Formula	Theory	Remark	Result
a single Ni adatom on Ta(100)	transition-state theory on PBEsol with r2SCAN+rVV10's prefactor	the same calculation in r2SCAN+rVV10 missed its lab check on barriers	hopping rate per path in the easiest direction at 25 °C 1.6e-10 s⁻¹; hopping rate per path in the easiest direction at 100 °C 4.9e-06 s⁻¹; hopping rate per path in the easiest direction at 250 °C 0.64 s⁻¹; hopping rate per path in the easiest direction at 400 °C 440 s⁻¹
one adsorbed Cr atom on an Cu(110) substrate	transition-state theory on r2SCAN+rVV10	this method missed its lab check on barriers	hopping rate per path in the easiest direction at 25 °C 3.2e+09 s⁻¹; hopping rate per path in the easiest direction at 100 °C 1.2e+10 s⁻¹; hopping rate per path in the easiest direction at 250 °C 5.1e+10 s⁻¹
a single Sb adatom on Rh(110)	transition-state theory on RPBE with PBEsol's prefactor	the same calculation in r2SCAN+rVV10 missed its lab check on barriers	hopping rate per path in the easiest direction at 25 °C 2100 s⁻¹; hopping rate per path in the easiest direction at 100 °C 130000 s⁻¹; hopping rate per path in the easiest direction at 250 °C 1.4e+07 s⁻¹; hopping rate per path in the easiest direction at 400 °C 1.9e+08 s⁻¹